Computed values

r²SCAN predicts that a RhLiRbF₆(112̄0) slab (P312) (10.5 Å film) (remark: doubtful: the gap is so narrow that the bands may be crossed or inverted) has a calculated band gap of 0.1 eV.
PBEsol+DMFT gives Nb2Sn4S6Se5Cl (P3m1) (far pair) a largest lasting moment of a d shell in the paramagnet of 0.147 μB and a largest instantaneous moment of a d shell of 1.669 μB.
LDA+U gives CoS2O6F2 (P-3) a largest spin moment on one atom of 2.725 μB.
GGA-PBEsol gives SrCa5O6 (C2/m) a transverse speed of sound in a polycrystal of 4.453 km/s and an elastic Debye temperature of 607.6 K.
r2SCAN+rVV10 gives As substituting for Se (site 3 of 4) in NbWS2Se2 (P3m1) (1 in 16) (remark: doubtful: the cells may differ in a second way, such as a distortion that only some of them made, so their differences needn't come from the stated change) a density of states within about 0.4 eV of the Fermi level of 0.367 states/eV per atom.
r2SCAN+SOC gives an AlYMgGe₂(112̄0) slab (P3m1) (6.4 Å film) an electron affinity of 4.2 eV.
r²SCAN gives Sc₃C (R3̄m) an energy of formation of -0.4 eV per atom.
HSE predicts that a Hg₂Cd₂MgTe₅(0 1 0) slab (Imm2) (9.2 Å film) has an electron affinity of 3.8 eV.
GGA-PBEsol gives V6CrMo3Al2 (I4mm) a density of states within about 0.4 eV of the Fermi level of 0.883 states/eV per atom, a shear modulus (Hill average) of 75.49 GPa, a Young's modulus (Hill average) of 200.8 GPa, a highest zone-centre vibration of the computed cell of 364.0 cm⁻¹, an energy of mixing from V3Cr2Al and V3Mo2Al in the P4/mmm structure of 12.88 meV/atom and a Poisson's ratio (Hill average) of 0.330.
r2SCAN+D3(BJ)-ATM predicts that an AlGaTa₄C₂(112̄0) slab (P6̄m2) (6.2 Å film) has a work function of 3.8 eV.
HSE03 gives germanium-site bismuth (next to 4 Mo and 2 Ni) in MoNi₂Ge₃ (Pmc2₁) (1 in 12) a density of states within about 0.4 eV of the Fermi level of 0.258 states/eV per atom.
MACE-MPA-0 (machine-learned potential) predicts that La5SnTe4 (I4/m) has a shear modulus (Hill average) of 23.82 GPa, a Young's modulus (Hill average) of 61.86 GPa, an elastic constant C11 of 112.4 GPa, an elastic constant C12 of 28.86 GPa, an elastic constant C13 of 11.49 GPa and an elastic constant C33 of 131.6 GPa.
GGA-PBEsol predicts that Li2MgSnS4 (Pc) has a calculated band gap of 2.5 eV.
HSE gives aluminum-site indium in AlGaMg₃N₄ (Cc) (1 in 4) a calculated widest gap near the Fermi level of 2.890 eV and a calculated gap between filled and empty levels of 2.890 eV.
r²SCAN predicts that Al₂AsSb (I4̄2d) has an energy of formation of -0.4 eV per atom.
HSE03 predicts that a Zn₃Hg₂Se₄Te(0 1 0) slab (R3m) (6.3 Å film) (remark: doubtful: it includes the strain energy of another functional's geometry) has a surface energy of 0.2 J/m².
optPBE-vdW gives gallium-site zinc (next to 1 N) in Al₆Ga₂N₇P (P3m1) (12.5% Zn) a density of states within about 0.4 eV of the Fermi level of 0.051 states/eV per atom.
CAM-B3LYP gives a neutral germanium-on-silicon antisite defect (site 2 of 2) in Pt₅Ti₅Ge₂Si₃ (Imm2) (30-atom cell) a calculated widest gap near the Fermi level of 4.281 eV and a calculated gap between filled and empty levels of 4.281 eV.
r²SCAN predicts that the (110) surface of Pt3Au (P4/mmm) (5.9 Å film) has a work function of 5.6 eV.
r2SCAN+D3(BJ)-ATM predicts that Bi substituting for Te (site 2 of 2) in BaSrAg2Te2F2 (P4mm) (1 in 8) (remark: doubtful) has a net spin moment of the cell of 0.333 μB and a largest spin moment on one atom of 0.087 μB.
GGA-PBEsol predicts that a neutral vacancy on the vanadium sublattice in PtRhV₂ (Cmmm) (32-atom cell) has a density of states within about 0.4 eV of the Fermi level of 0.967 states/eV per atom.
r²SCAN gives molybdenum-site cerium (site 1 of 2) in MoN (molybdenum mononitride) (P6₃/mmc) (1 in 16) a lattice constant a of 2.872 Å, a lattice constant c of 11.53 Å, a mean distance from the doped site to its 6 nearest neighbours of 2.364 Å and a change in volume per atom of 3.081 %.
GGA-PBEsol gives ruthenium-site silver in PdRuZr₂ (P4/mmm) (1 in 8) a density of states within about 0.4 eV of the Fermi level of 0.854 states/eV per atom.
r2SCAN+D3(BJ) gives H₂HgNCl (Pmma) a calculated band gap of 2.9 eV.